Calculated properties

[DFT-r2SCAN] Zr5Ru6Ga [#71]: DOS at E_F = 0.21 per eV per atom
[DFT-r2SCAN] Tb2ReB6 [#55]: DOS at E_F = 0.18 per eV per atom
[DFT-r2SCAN] NdNi2Ge2 [#139]: DOS at E_F = 0.66 per eV per atom
[DFT-r2SCAN] YRhPt2Si2 [P-3m1]: DOS at E_F = 0.31 per eV per atom